Calculated properties

| Crystal | Space group | Case | Theory | Remark | Result |
|---|---|---|---|---|---|
| Cs2SiF6 (caesium hexafluorosilicate) | Fm-3m | uniaxial [111] strain of -1% | GGA-PBEsol | - | energy relative to the unstrained cell 0.163 meV/atom; uniaxial stress, positive in tension -0.185 GPa |
| LaH2F | P6/mmm | +2% uniaxial strain along [11-20] | GGA-PBE | - | energy relative to the unstrained cell 2.010 meV/atom; uniaxial stress, positive in tension 1.841 GPa |
| α-Si3N4 | P31c | -1.5% biaxial strain in the (11-20) plane, other dimensions held | GGA-PBEsol | - | energy relative to the unstrained cell 8.557 meV/atom; mean in-plane stress, positive in tension -8.652 GPa |
| sodium lithium carbide (NaLiC2) | C2/c | under biaxial strain of +1.5% in the (001) plane, other dimensions fixed | GGA-PBE | - | energy relative to the unstrained cell 1.411 meV/atom; mean in-plane stress, positive in tension 1.174 GPa |
| Hg4S2SeTe | P3m1 | under biaxial strain of -3% in the (11-20) plane, other dimensions fixed | Stillinger-Weber (force field) | - | energy relative to the unstrained cell 20.36 meV/atom; mean in-plane stress, positive in tension -4.161 GPa |
| LaCuOSe (lanthanum copper oxyselenide) | P4/nmm | under biaxial strain of -2.4% in the (001) plane, other dimensions fixed | r2SCAN+D3(BJ) | - | energy relative to the unstrained cell 16.18 meV/atom; mean in-plane stress, positive in tension -6.200 GPa |
| SnSi5C4Ge2 | Cm | under biaxial strain of +2.25% in the (010) plane, other dimensions fixed | r²SCAN | doubtful | energy relative to the unstrained cell 15.57 meV/atom |
| TaIrTe4 (tantalum iridium tetratelluride) | Pmn21 | ε_biax = +2% in the (001) plane | PBE+D3(BJ) | - | energy relative to the unstrained cell 6.544 meV/atom; mean in-plane stress, positive in tension 2.160 GPa |